## tetragonal La2RhPdAs2O2 in P-4m2, tetragonal
r2SCAN results
mean Bader charge (La): 2.01 e
mean Bader charge (Rh): -0.29 e
mean Bader charge (Pd): -0.27 e
mean Bader charge (As): -0.37 e
mean Bader charge (O): -1.36 e

## Mg2Pd4CuSb in R-3m
r2SCAN results
mean Bader charge (Mg): 1.61 e
mean Bader charge (Pd): -0.84 e
mean Bader charge (Cu): 0.04 e
mean Bader charge (Sb): 0.12 e

## tetragonal Ti2CoIr2AuAl2 in P-4m2, tetragonal
r2SCAN results
mean Bader charge (Ti): 1.52 e
mean Bader charge (Co): -0.59 e
mean Bader charge (Ir): -2.49 e
mean Bader charge (Au): -1.33 e
mean Bader charge (Al): 1.92 e

## rhombohedral Ba3Pt8Au intermetallic in R3m, rhombohedral
r2SCAN results
mean Bader charge (Ba): 1.27 e
mean Bader charge (Pt): -0.45 e
mean Bader charge (Au): -0.17 e

## K3Y3TiSe8 in R-3m
r2SCAN+rVV10 results
mean Bader charge (K): 0.80 e
mean Bader charge (Y): 1.96 e
mean Bader charge (Ti): 1.80 e
mean Bader charge (Se): -1.26 e

## sanguite (KCuCl3) in P21/c, monoclinic
r2SCAN+U results
mean Bader charge (K): 0.87 e
mean Bader charge (Cu): 1.02 e
mean Bader charge (Cl): -0.63 e

## triclinic C18H14N2O6 in P-1, triclinic
r2SCAN+rVV10 results
mean Bader charge (C): 0.30 e
mean Bader charge (H): 0.08 e
mean Bader charge (O): -0.95 e
mean Bader charge (N): -0.48 e

## orthorhombic magnesium manganese selenide MgMn3Se4 in Pmn21, orthorhombic
r2SCAN+rVV10 results
mean Bader charge (Mg): 1.65 e
mean Bader charge (Mn): 1.13 e
mean Bader charge (Se): -1.26 e

## monoclinic mercury tin chloride Hg2SnCl6 in C2/c, monoclinic
r2SCAN+rVV10 results
mean Bader charge (Hg): 0.87 e
mean Bader charge (Sn): 1.33 e
mean Bader charge (Cl): -0.51 e

## monoclinic hafnium zinc nitride Hf3ZnN in C2/m, monoclinic
r2SCAN results
mean Bader charge (Hf): 1.07 e
mean Bader charge (Zn): -1.22 e
mean Bader charge (N): -2.00 e

## trigonal CaBiSbO6 in P-31c, trigonal
r2SCAN results
mean Bader charge (Ca): 1.68 e
mean Bader charge (Bi): 2.61 e
mean Bader charge (Sb): 3.03 e
mean Bader charge (O): -1.22 e

## orthorhombic Ag4ZnGa intermetallic in Pnma, orthorhombic
r2SCAN results
mean Bader charge (Ag): -0.12 e
mean Bader charge (Zn): 0.27 e
mean Bader charge (Ga): 0.22 e

## Ba2SrAg3 in P4/mmm
r2SCAN results
mean Bader charge (Ba): 1.12 e
mean Bader charge (Sr): 1.30 e
mean Bader charge (Ag): -1.18 e

## monoclinic cesium potassium beryllium bromide CsKBeBr4 in P21/m, monoclinic
r2SCAN+rVV10 results
mean Bader charge (Cs): 0.86 e
mean Bader charge (K): 0.85 e
mean Bader charge (Be): 1.69 e
mean Bader charge (Br): -0.85 e

## rhombohedral silver gallium oxide AgGaO2 in R3m, rhombohedral
r2SCAN results
mean Bader charge (Ag): 0.56 e
mean Bader charge (Ga): 1.97 e
mean Bader charge (O): -1.27 e

## orthorhombic sodium actinium indium sulfide Na2AcInS4 in Imma, orthorhombic
r2SCAN results
mean Bader charge (Na): 0.86 e
mean Bader charge (In): 1.42 e
mean Bader charge (Ac): 2.06 e
mean Bader charge (S): -1.30 e